DFT results

We ran r2SCAN meta-GGA on cubic Pt3Ce (Pm-3m) and found that its wavelength (dip in reflectance) is 720 nm and its reflectance (dip in reflectance) is 45 %.

When monoclinic MgKI2Cl (P21/m) is calculated with r²SCAN+rVV10, the mean Bader basin volume (K) is 22.2 Å³, the mean Bader basin volume (Mg) is 6.4 Å³, the mean Bader basin volume (I) is 49.5 Å³ and the mean Bader basin volume (Cl) is 36.5 Å³.

When triclinic SrMg2As2O8 (P-1) is calculated with r²SCAN shifted to the HSE06 gap, the onset of direct absorption at 1 per μm is 5.79 eV, the calculated onset above band gap is 0.13 eV, the onset of direct absorption at 10 per μm is 6.77 eV, the direct absorption at 589 nm is 0.00 per μm and the efficiency of an ideal solar cell 0.5 μm thick by direct absorption is 0.0 %.

We ran r²SCAN+rVV10 shifted to the HSE06 gap on C14H18Br4GeN2 (C2/m) and found that its onset of direct absorption at 1 per μm is 3.52 eV, its calculated onset above band gap is 0.58 eV, its onset of direct absorption at 10 per μm is 4.98 eV, its direct absorption at 589 nm is 0.00 per μm and its efficiency of an ideal solar cell 0.5 μm thick by direct absorption is 1.0 %.